YRu₄P₂ (P4₂/mnm) / r2SCAN meta-GGA / average Bader volume of Y 14.0 Å3 / average Bader volume of Ru 15.1 Å3 / average Bader volume of P 14.8 Å3
Ti5ZnIn4 (P4/mmm) / r2SCAN meta-GGA / unscreened Drude ħω_p 3.50 eV / smallest eigenvalue of the unscreened plasma frequency tensor 1.63 eV / ħω of the lowest plasmon 13.99 eV / fraction of incident sunlight absorbed by an opaque specimen 47 % / light transmittance τv of a 10 nm layer 26 % / energy width ΔE of the hyperbolic window 0.00 eV
Fe₃RhPt₂ (P4/mmm) / r2SCAN meta-GGA / product of resistivity and electron mean free path along the least favourable axis 18.5 ×10⁻¹⁶ Ω m²
Ba5Sr4Ca3 (P-1) / r2SCAN meta-GGA / C45 -2.7 GPa / C46 0.5 GPa / C56 -0.4 GPa